At the LDA level, a (100)-oriented surface of YTiIr2Al (I-4m2) (slab thickness = 4.0 Å) (remark: doubtful: it includes the strain energy of another functional's geometry) shows a γ_surf of 2.1 J/m².

At the MS0 level, a (100)-oriented surface of LiAgSO4 (I-4) (slab thickness = 10.1 Å) (remark: doubtful: it includes the strain energy of another functional's geometry) shows a γ_surf of 0.3 J/m².

At the HSE06 level, a (11-20)-oriented surface of Hf2InC (R3m) (slab thickness = 8.2 Å) (remark: doubtful: it includes the strain energy of another functional's geometry) shows a γ_surf of 2.3 J/m².

According to PBEsol, a (0001)-oriented surface of Rh7Ni2 (P-31m) (slab thickness = 12.8 Å) has a γ_surf of 2.3 J/m².

At the HSE12s level, a (110)-oriented surface of Fe2Co (I4/mmm) (slab thickness = 9.9 Å) (remark: doubtful: it includes the strain energy of another functional's geometry) shows a γ_surf of 2.3 J/m².

At the MACE-MPA-0 (machine-learned potential) level, a (11-20)-oriented surface of Sr2NiGe (R3m) (slab thickness = 10.5 Å) shows a γ_surf of 0.6 J/m².

According to r2SCAN, the (001) surface of Hf2CrN3 (I4/mmm) (19.7 Å film) has a γ_surf of 1.1 J/m².

According to r2SCAN, a (001)-oriented surface of MnFeB3 (Cmcm) (slab thickness = 8.8 Å) has a γ_surf of 2.6 J/m².

At the MS2 level, the (100) surface of HgC4N2H4Br2 (C2/m) (11.9 Å film) (remark: doubtful: it includes the strain energy of another functional's geometry) shows a γ_surf of 0.1 J/m².

According to HISS, the (100) surface of V4NiGa (Cmmm) (9.8 Å film) (remark: doubtful: it includes the strain energy of another functional's geometry) has a γ_surf of 2.6 J/m².

At the HSE06 level, a (100)-oriented surface of PdIn2 (I4/mcm) (slab thickness = 13.1 Å) (remark: doubtful: it includes the strain energy of another functional's geometry) shows a γ_surf of 0.9 J/m².

At the vdW-DF-cx level, a (001)-oriented surface of TaNb2W8 (C2/m) (slab thickness = 13.7 Å) (remark: doubtful: it includes the strain energy of another functional's geometry) shows a γ_surf of 4.1 J/m².

According to r2SCAN, a (010)-oriented surface of Ag4SiSe4 (Cm) (slab thickness = 13.2 Å) has a γ_surf of 0.3 J/m².

According to PBEsol, a (010)-oriented surface of Nb2AsP (Imm2) (slab thickness = 10.2 Å) has a γ_surf of 2.6 J/m².

According to BEEF-vdW, a (110)-oriented surface of FePdAl2 (P4/mmm) (slab thickness = 6.2 Å) (remark: doubtful: it includes the strain energy of another functional's geometry) has a γ_surf of 1.9 J/m².

At the r2SCAN level, the (010) surface of Tl2HgSe2 (Pbam) (5.7 Å film) shows a γ_surf of 0.3 J/m².

According to PET-MAD-S 1.6 (machine-learned potential), the (100) surface of TaNb3C2 (Pmn21) (9.2 Å film) has a γ_surf of 3.4 J/m².

At the r2SCAN level, a (11-20)-oriented surface of Ir2BiO6 (P-31m) (slab thickness = 10.6 Å) (remark: not the ground state) shows a γ_surf of 1.4 J/m².

At the BEEF-vdW level, a (010)-oriented surface of Zn4SSe3 (Cm) (slab thickness = 9.8 Å) (remark: doubtful: it includes the strain energy of another functional's geometry) shows a γ_surf of 0.4 J/m².

According to BLYP, a (100)-oriented surface of TaIr (Pmma) (slab thickness = 20.6 Å) (remark: doubtful: it includes the strain energy of another functional's geometry) has a γ_surf of 1.8 J/m².

According to PBEsol, a (110)-oriented surface of Pd2InAl (P4/mmm) (slab thickness = 8.6 Å) has a γ_surf of 1.2 J/m².

According to r2SCAN, a (0001)-oriented surface of Pt2Te (P6_3/mmc) (slab thickness = 13.0 Å) has a γ_surf of 2.0 J/m².

According to r2SCAN+D3(BJ)-ATM, a (11-20)-oriented surface of Ba4SiGe (R-3m) (slab thickness = 8.3 Å) has a γ_surf of 0.6 J/m².

At the PET-OMAD-S (machine-learned potential) level, a (100)-oriented surface of Zr5TiC6 (C2/m) (slab thickness = 20.8 Å) shows a γ_surf of 1.7 J/m².

At the HSE06 level, a (110)-oriented surface of Ca4LaSe5 (I4/mmm) (slab thickness = 8.9 Å) (remark: doubtful: it includes the strain energy of another functional's geometry) shows a γ_surf of 0.4 J/m².

According to r2SCAN+rVV10, a (110)-oriented surface of RuNi3Al4 (P4/mmm) (slab thickness = 4.2 Å) has a γ_surf of 2.2 J/m².

According to r2SCAN+D3(BJ)-ATM+SOC, a (010)-oriented surface of In5As2Sb3 (Imm2) (slab thickness = 11.2 Å) (remark: doubtful: it includes the strain energy of another functional's geometry) has a γ_surf of 0.5 J/m².

At the PBEsol level, a (101)-oriented surface of C11b Ti2Pd (slab thickness = 8.8 Å) shows a γ_surf of 2.3 J/m².

At the HSE06 level, a (001)-oriented surface of Sc6Ag5Sn (Immm) (slab thickness = 7.2 Å) (remark: doubtful: it includes the strain energy of another functional's geometry) shows a γ_surf of 1.3 J/m².

At the PBEsol level, a (11-20)-oriented surface of CaCuAs (P-6m2) (slab thickness = 8.1 Å) shows a γ_surf of 1.1 J/m².

At the PBEsol level, a (110)-oriented surface of MgAgCl3 (P2_1/m) (slab thickness = 13.1 Å) shows a γ_surf of 0.2 J/m².

At the PBEsol level, a (110)-oriented surface of WMnFeAl (F-43m) (slab thickness = 10.3 Å) shows a γ_surf of 3.1 J/m².